{"formula": "clean ruthenium (0001) surface", "case": "reaction CoCp(CO)2 → Co(C5H5)(CO)* + CO* (CoCp(CO)2 = dicarbonyl(cyclopentadienyl)cobalt) at a full inhibitor layer of acetylacetone (enol) (bound by Hacac → C5H7O2* + ½ H2; 2.5 per nm²), less one molecule per cell,, 1.57 nm² periodic slab, gas held at 10 Pa", "xc": "transition-state theory on optB88-vdW//r2SCAN+rVV10", "remark": "not checked against measurements; from a constrained structure, not a true saddle; with estimated vibrations", "log10 γ (γ = reaction probability per collision) at 250 °C": 0.0}
{"formula": "clean tungsten (110) surface", "case": "reaction Hf(MeCp)2Me(OMe) → C14H19HfO* + H* (by C-H scission; Hf(MeCp)2Me(OMe) = methoxo(methyl)bis(methylcyclopentadienyl)hafnium) at a full inhibitor layer of acetic acid (bound by AcOH → C2H3O2* + ½ H2; 7.4 per nm²), 1.48 nm² periodic slab, gas held at 10 Pa", "xc": "transition-state theory on rev-vdW-DF2//r2SCAN+rVV10", "remark": "not checked against measurements; from a constrained structure, not a true saddle; the inhibitors move aside, over an unknown barrier; with estimated vibrations", "log10 γ (γ = reaction probability per collision) at 250 °C": -49.6}
{"formula": "gas-phase reaction WCl5 + cyclo[OSiH2OSiH2OSiH2] → W(OSiH2OSiH2OSiH2Cl)Cl4", "case": "second reactant: a molecular model of a siloxane ring of three Si; surface modeled: silica", "xc": "transition-state theory with Eckart tunneling on ωB97M-V//ωB97X-D3(BJ)", "remark": "not checked against measurements; strong spin-orbit coupling is left out", "high-pressure-limit log₁₀(reaction efficiency per collision) at 100 °C": -10.4, "high-pressure-limit log₁₀(reaction efficiency per collision) at 200 °C": -9.4, "high-pressure-limit log₁₀(reaction efficiency per collision) at 300 °C": -8.7, "high-pressure-limit log₁₀(reaction efficiency per collision) at 400 °C": -8.1}
{"formula": "pristine TiN(100)", "case": "reaction Et2S2 → C2H5S* + C2H5S* (Et2S2 = diethyl disulfide), 1.16 nm² periodic slab, gas held at 10 Pa", "xc": "transition-state theory on r2SCAN+rVV10", "remark": "this method missed its lab check on sticking probabilities; an upper limit; no saddle was found", "log10 γ (γ = reaction probability per collision) at 250 °C": 0.0}
{"formula": "bare Mo(110)", "case": "reaction MoCl5 → MoCl4* + Cl*, 1.12 nm² cell, gas at 10 Pa", "xc": "transition-state theory on optB88-vdW//r2SCAN+rVV10", "remark": "r2SCAN+rVV10 missed its lab check on sticking probabilities; a lower, reacted state exists; an upper limit; no saddle was found", "log10 γ (γ = reaction probability per collision) at 250 °C": 0.0}
{"formula": "bimolecular gas-phase abstraction step SiH3 + MoO2F2 → SiH3F + MoO2F", "xc": "transition-state theory with Eckart tunneling on ωB97M-V//ωB97X-D3(BJ)", "remark": "not checked against measurements; a far lower saddle may exist; overstated, as the saddle lies below the reactants", "high-pressure-limit log₁₀(reaction efficiency per collision) at 100 °C": -3.0, "high-pressure-limit log₁₀(reaction efficiency per collision) at 200 °C": -3.3, "high-pressure-limit log₁₀(reaction efficiency per collision) at 300 °C": -3.5, "high-pressure-limit log₁₀(reaction efficiency per collision) at 400 °C": -3.6}
{"formula": "gas-phase formation of MoO2ClF and SiH2ClF from MoO2F2 and SiH2Cl2 via ligand exchange", "xc": "transition-state theory with Eckart tunneling on ωB97M-V//ωB97X-D3(BJ)", "remark": "not checked against measurements", "high-pressure-limit log₁₀(reaction efficiency per collision) at 100 °C": -12.2, "high-pressure-limit log₁₀(reaction efficiency per collision) at 200 °C": -10.8, "high-pressure-limit log₁₀(reaction efficiency per collision) at 300 °C": -9.8, "high-pressure-limit log₁₀(reaction efficiency per collision) at 400 °C": -9.2}
{"formula": "gas-phase reaction SiCl3(CH2CH2CH3) + cyclo[OSiH2OSiH2OSiH2OSiH2] → SiCl2(CH2CH2CH3)(OSiH2OSiH2OSiH2OSiH2Cl)", "case": "second reactant: a molecular model of a siloxane ring of four Si; surface modeled: silica", "xc": "transition-state theory with Eckart tunneling on ωB97M-V//ωB97X-D3(BJ)", "remark": "not checked against measurements; part of the path wasn't followed, so the barrier may be higher", "high-pressure-limit log₁₀(reaction efficiency per collision) at 100 °C": -22.2, "high-pressure-limit log₁₀(reaction efficiency per collision) at 200 °C": -19.0, "high-pressure-limit log₁₀(reaction efficiency per collision) at 300 °C": -17.0, "high-pressure-limit log₁₀(reaction efficiency per collision) at 400 °C": -15.5}
{"formula": "gas-phase oxidative addition Pt(CH3)2(cod) + SiH2Cl2 → PtH(SiHCl2)(CH3)2(cod)", "case": "cod: 1,5-cyclooctadiene", "xc": "transition-state theory with Eckart tunneling on ωB97M-V//ωB97X-D3(BJ)", "remark": "this method missed its lab check on rates; may be far slower at low pressure", "high-pressure-limit log₁₀(reaction efficiency per collision) at 100 °C": -13.1, "high-pressure-limit log₁₀(reaction efficiency per collision) at 200 °C": -11.8, "high-pressure-limit log₁₀(reaction efficiency per collision) at 300 °C": -10.9, "high-pressure-limit log₁₀(reaction efficiency per collision) at 400 °C": -10.2}
{"formula": "gas-phase reaction CH3C(O)OH + SiH(OSiH3)3 → H2 + Si(OSiH3)3(OC(O)(CH3))", "case": "second reactant: a molecular model of a hydride; surface modeled: silica", "xc": "transition-state theory with Eckart tunneling on ωB97M-V//ωB97X-D3(BJ)", "remark": "not checked against measurements", "high-pressure-limit log₁₀(reaction efficiency per collision) at 100 °C": -17.5, "high-pressure-limit log₁₀(reaction efficiency per collision) at 200 °C": -15.2, "high-pressure-limit log₁₀(reaction efficiency per collision) at 300 °C": -13.6, "high-pressure-limit log₁₀(reaction efficiency per collision) at 400 °C": -12.5}
{"formula": "Pt(C2H5)(acac) + Zn(C2H5)(acac) product channel of the gas-phase Pt(acac)2 + Zn(C2H5)2 reaction", "case": "acac: acetylacetonate", "xc": "transition-state theory with Eckart tunneling on ωB97M-V//ωB97X-D3(BJ)", "remark": "not checked against measurements", "high-pressure-limit log₁₀(reaction efficiency per collision) at 100 °C": -16.6, "high-pressure-limit log₁₀(reaction efficiency per collision) at 200 °C": -14.4, "high-pressure-limit log₁₀(reaction efficiency per collision) at 300 °C": -13.0, "high-pressure-limit log₁₀(reaction efficiency per collision) at 400 °C": -11.9}
{"formula": "the gas-phase abstraction SiHCl3 + O → SiCl3 + OH", "xc": "transition-state theory with Eckart tunneling on ωB97M-V//ωB97X-D3(BJ)", "high-pressure-limit log₁₀(reaction efficiency per collision) at 100 °C": -3.1, "high-pressure-limit log₁₀(reaction efficiency per collision) at 200 °C": -3.0, "high-pressure-limit log₁₀(reaction efficiency per collision) at 300 °C": -2.8, "high-pressure-limit log₁₀(reaction efficiency per collision) at 400 °C": -2.7}
{"formula": "protonolysis reaction TiBr4 + CH3CH(CH3)OH → Ti(CH3CH(CH3)O)Br3 + HBr in the gas phase", "xc": "transition-state theory with Eckart tunneling on ωB97M-V//ωB97X-D3(BJ)", "remark": "this method missed its lab check on rates", "high-pressure-limit log₁₀(reaction efficiency per collision) at 100 °C": -7.0, "high-pressure-limit log₁₀(reaction efficiency per collision) at 200 °C": -6.7, "high-pressure-limit log₁₀(reaction efficiency per collision) at 300 °C": -6.5, "high-pressure-limit log₁₀(reaction efficiency per collision) at 400 °C": -6.3}
{"formula": "gas-phase reaction WF6 + C6H5OH → W(OC6H5)F5 + HF", "case": "second reactant: a molecular model of a phenolic hydroxyl; surface modeled: an oxidised carbon mask, or a resist", "xc": "transition-state theory with Eckart tunneling on ωB97M-V//ωB97X-D3(BJ)", "remark": "not checked against measurements", "high-pressure-limit log₁₀(reaction efficiency per collision) at 100 °C": -15.4, "high-pressure-limit log₁₀(reaction efficiency per collision) at 200 °C": -13.4, "high-pressure-limit log₁₀(reaction efficiency per collision) at 300 °C": -12.0, "high-pressure-limit log₁₀(reaction efficiency per collision) at 400 °C": -11.1}
{"formula": "a-Al2O3 slab with 7.2 surface OH per nm²", "case": "reaction [C6H6N]* + Mo(C6H6)2 → [C6H6N]Mo(C6H6)* + C6H6 at a full inhibitor layer of aniline (bound by aniline + OH* → C6H6N* + H2O; 4.5 per nm²), less one molecule per cell,, 1.11 nm² periodic slab, gas held at 10 Pa", "xc": "transition-state theory on rev-vdW-DF2//r2SCAN+rVV10", "remark": "not checked against measurements; a structure isn't fully relaxed; from a constrained structure, not a true saddle; one patch of a glass that a learned potential made; the slab has a lower form; the true top may be higher; with estimated vibrations", "log10 γ (γ = reaction probability per collision) at 250 °C": -22.4}
{"formula": "gas-phase formation of SiClF3 and HF from SiF4 and HCl by protonolysis", "xc": "transition-state theory with Eckart tunneling on ωB97M-V//ωB97X-D3(BJ)", "remark": "this method missed its lab check on rates", "high-pressure-limit log₁₀(reaction efficiency per collision) at 100 °C": -25.0, "high-pressure-limit log₁₀(reaction efficiency per collision) at 200 °C": -20.4, "high-pressure-limit log₁₀(reaction efficiency per collision) at 300 °C": -17.4, "high-pressure-limit log₁₀(reaction efficiency per collision) at 400 °C": -15.3}
{"formula": "protonolysis reaction Al(CH3)3 + (CH3)3CNH2 → Al((CH3)3CNH)(CH3)2 + CH4 in the gas phase", "xc": "transition-state theory with Eckart tunneling on ωB97M-V//ωB97X-D3(BJ)", "remark": "this method missed its lab check on rates", "high-pressure-limit log₁₀(reaction efficiency per collision) at 100 °C": -7.8, "high-pressure-limit log₁₀(reaction efficiency per collision) at 200 °C": -7.5, "high-pressure-limit log₁₀(reaction efficiency per collision) at 300 °C": -7.2, "high-pressure-limit log₁₀(reaction efficiency per collision) at 400 °C": -6.9}
{"formula": "formation of Rh(CH2CHCH2)(C2H5)I(CO) from Rh(CH2CHCH2)(CO) and CH3CH2I by gas-phase oxidative addition", "xc": "transition-state theory with Eckart tunneling on ωB97M-V//ωB97X-D3(BJ)", "remark": "this method missed its lab check on rates; overstated, as the saddle lies below the reactants; may be far slower at low pressure; backside and radical paths weren't searched", "high-pressure-limit log₁₀(reaction efficiency per collision) at 100 °C": -2.6, "high-pressure-limit log₁₀(reaction efficiency per collision) at 200 °C": -3.4, "high-pressure-limit log₁₀(reaction efficiency per collision) at 300 °C": -3.9, "high-pressure-limit log₁₀(reaction efficiency per collision) at 400 °C": -4.2}
{"formula": "gas-phase reaction HfCp2Cl2 + SiH(OSiH3)3 → HfHCp2Cl + SiCl(OSiH3)3", "case": "second reactant: a molecular model of a hydride; surface modeled: silica", "xc": "transition-state theory with Eckart tunneling on ωB97M-V//ωB97X-D3(BJ)", "remark": "not checked against measurements; part of the path wasn't followed, so the barrier may be higher", "high-pressure-limit log₁₀(reaction efficiency per collision) at 100 °C": -18.9, "high-pressure-limit log₁₀(reaction efficiency per collision) at 200 °C": -16.4, "high-pressure-limit log₁₀(reaction efficiency per collision) at 300 °C": -14.8, "high-pressure-limit log₁₀(reaction efficiency per collision) at 400 °C": -13.6}
{"formula": "gas-phase reaction MoCl5 + Si(NH2)(OSiH3)3 → Mo(NH2)Cl4 + SiCl(OSiH3)3", "case": "second reactant: a molecular model of an amino group on oxide; surface modeled: silicon oxynitride", "xc": "transition-state theory with Eckart tunneling on ωB97M-V//ωB97X-D3(BJ)", "remark": "not checked against measurements; overstated, as the saddle lies below the reactants", "high-pressure-limit log₁₀(reaction efficiency per collision) at 100 °C": -8.3, "high-pressure-limit log₁₀(reaction efficiency per collision) at 200 °C": -8.3, "high-pressure-limit log₁₀(reaction efficiency per collision) at 300 °C": -8.2, "high-pressure-limit log₁₀(reaction efficiency per collision) at 400 °C": -8.1}
{"formula": "dried amorphous SiO2, with strained, exposed Si and 1.4 free OH per nm²", "case": "reaction MoOCl4 → MoOCl3* + Cl*, 1.45 nm² cell, gas at 10 Pa", "xc": "transition-state theory on optB88-vdW//r2SCAN+rVV10", "remark": "r2SCAN+rVV10 missed its lab check on sticking probabilities; a higher saddle may lie on the way; an upper limit; no saddle was found; one patch of a glass that a learned potential made; the slab has a lower form", "log10 γ (γ = reaction probability per collision) at 250 °C": 0.0}
{"formula": "hydroxylated monoclinic ZrO2(-111) with 4.5 bridging OH nm⁻²", "case": "reaction Ru(tmm)(CO)3 → Ru(tmm)(CO)2* + CO (Ru(tmm)(CO)3 = tricarbonyl(trimethylenemethane)ruthenium) at a full inhibitor layer of acetic acid (bound by AcOH + OH* → C2H3O2* + H2O; 4.5 per nm²), less one molecule per cell,, 1.33 nm² periodic slab, gas held at 10 Pa", "xc": "transition-state theory on ωB97M-V//r2SCAN+rVV10", "remark": "not checked against measurements; no saddle was found; the products lie above the transition state; with estimated vibrations", "log10 γ (γ = reaction probability per collision) at 250 °C": -11.3}
{"formula": "amorphous Si3N4 with surface densities of 4.3 NH2 and 4.3 NH per nm²", "case": "reaction N-H* + MoO2(acac)2 → N-MoO2(acac)* + Hacac (MoO2(acac)2 = bis(acetylacetonato)dioxomolybdenum) at a full inhibitor layer of acetylacetone (enol) (bound by Hacac + NH2* → C5H7O2* + NH3; 3.4 per nm²), 1.16 nm² periodic slab, gas held at 10 Pa", "xc": "transition-state theory on r2SCAN+rVV10", "remark": "not checked against measurements; from a constrained structure, not a true saddle; its edge-sharing tetrahedra may be unusually reactive; one patch of a glass that a learned potential made; the slab has a lower form; with estimated vibrations", "log10 γ (γ = reaction probability per collision) at 250 °C": -40.9}
{"formula": "a-MoO3 with 4.1 OH/nm² (Mo native oxide model)", "case": "reaction O-H* + HfCp(NMe2)3 → O-Hf(C5H5)(NMe2)2* + HNMe2 (HfCp(NMe2)3 = (cyclopentadienyl)tris(dimethylamido)hafnium), 1.46 nm² periodic slab, gas held at 10 Pa", "xc": "transition-state theory on r2SCAN+rVV10", "remark": "this method missed its lab check on sticking probabilities; an upper limit; no saddle was found; one patch of a glass that a learned potential made", "log10 γ (γ = reaction probability per collision) at 250 °C": 0.0}